Calculated properties

Compound  Case  Method  Remark  Thermodynamic threshold (T = 0 K) [eV]
the gas-phase ion-pair formation e⁻ + Mo(dmae)2 → Mo(dmae)⁺ + dmae⁻ + e⁻  dmae: 2-dimethylaminoethoxo  r²SCAN-D4//ωB97X-D3(BJ)  not checked against measurements; a ground state's spin is unsure  8.52
the gas-phase dissociative ionization e⁻ + WO2(NMe2) → WO2⁺ + NMe2 + 2 e⁻  -  PBE0-D3(BJ)//ωB97X-D3(BJ)  not checked against measurements  13.02
the gas-phase dissociative ionization e⁻ + MoClBr3 → MoBr3⁺ + Cl + 2 e⁻  -  CCSD(T)//ωB97X-D3(BJ)  not checked against measurements; some of this molecule's thresholds have a large triples correction  12.04
gas-phase dissociative ionization e⁻ + ZnMe2(thf) → ZnMe(thf) + CH3⁺ + 2 e⁻  thf: tetrahydrofuran  r²SCAN-D4//ωB97X-D3(BJ)  not checked against measurements  13.12
gas-phase dissociative electron attachment e⁻ + SnH2Me2 → SnH2Me⁻ + CH3  -  r²SCAN-D4//ωB97X-D3(BJ)  not checked against measurements  1.00
GeFI⁻ + I dissociation channel of electron attachment to an isolated GeFI<sub>2</sub> molecule  -  r²SCAN-D4//ωB97X-D3(BJ)  not checked against measurements  -0.43
gas-phase EI fragmentation pathway CH₂(SiCl₃)₂ + e⁻ → SiCl₃CHSiCl₃ + H⁺ + 2e⁻  parent molecule: bis(trichlorosilyl)methane  r²SCAN-D4//ωB97X-D3(BJ)  not checked against measurements  17.66
gas-phase dissociative ionization e⁻ + GaH2Et → GaH2⁺ + C2H5 + 2 e⁻  -  ωB97M-V//ωB97X-D3(BJ)  not checked against measurements  9.95
the gas-phase dissociative ionization e⁻ + Sn(allyl)Me3 → SnMe3⁺ + allyl + 2 e⁻  -  ωB97M-V//ωB97X-D3(BJ)  not checked against measurements  8.64
the gas-phase dissociative electron attachment e⁻ + Nb(NtBu)(NEt2)3 → Nb(NtBu)(NEt2)2⁻ + NEt2  -  PBE0-D3(BJ)//ωB97X-D3(BJ)  not checked against measurements  3.14
the gas-phase dissociative electron attachment e⁻ + MoMeCl2 → MoCl2⁻ + CH3  -  ωB97M-V//ωB97X-D3(BJ)  not checked against measurements  0.11
electron-impact ion-pair formation from gas-phase FeBr<sub>2</sub>(CO)<sub>4</sub> giving FeBr(CO)<sub>4</sub>⁺ and Br⁻  -  B2GP-PLYP-D3(BJ)//ωB97X-D3(BJ)  not checked against measurements; a ground state's spin is unsure  6.98